DFT results

When MgCd2Te3 (space group Cc) (-0.5% uniaxial strain along [010]) is calculated with r²SCAN, the electron effective mass m* is 0.14 m_0.
We ran HSE03 on CaAg2S2 (space group P-3m1) and found that its electron effective mass m* is 0.20 m_0.
We ran r²SCAN on Cs3NbO4 (space group Imm2) and found that its electron effective mass m* is 0.55 m_0.
We ran PBEsol on Ca2AlCrF10 (space group P-1) (remark: doubtful) and found that its electron effective mass m* is 6.65 m_0.
We ran r²SCAN+rVV10 on SnPt2S3Se3 (space group P3m1) and found that its electron effective mass m* is 0.52 m_0.
We ran HSE06 on RuAgF6 (space group P-31c) (at 5 GPa) and found that its electron effective mass m* is 3.30 m_0.
When CH6BF4N3 (space group R3m) (at 6 GPa) is calculated with LDA (remark: doubtful), the electron effective mass m* is 2.50 m_0.
We ran HSE06+D3(BJ) on C2H2N2S (space group Pnma) and found that its electron effective mass m* is 1.69 m_0.
We ran HSE06 on Ca2HfTiO6 (space group I4/m) (remark: doubtful) and found that its electron effective mass m* is 0.91 m_0.
We ran r²SCAN+rVV10 on CAuClSe (space group Cmcm) ((010) biaxial strain, ε = -0.5%) and found that its electron effective mass m* is 0.83 m_0.
We ran rSCAN on KMgBiCl6 (space group P312) (at 3 GPa) and found that its electron effective mass m* is 1.22 m_0.
We ran HSE06 on Ga2S2Te (space group I41md) (uniaxially strained by +0.5% along [100]) (remark: doubtful: the cell may not be fully relaxed) and found that its electron effective mass m* is 0.42 m_0.
When akimotoite (magnesium metasilicate) is calculated with PBEsol, the electron effective mass m* is 0.39 m_0.
When CaTlInPbCl6 (space group R3) is calculated with SCAN, the electron effective mass m* is 1.22 m_0.
We ran PBEsol on Mg2CdZnSe4 (space group Cm) and found that its electron effective mass m* is 0.12 m_0.
When Ca2Al2S2Se3 (space group P-3m1) is calculated with r²SCAN+D3(BJ), the electron effective mass m* is 0.24 m_0.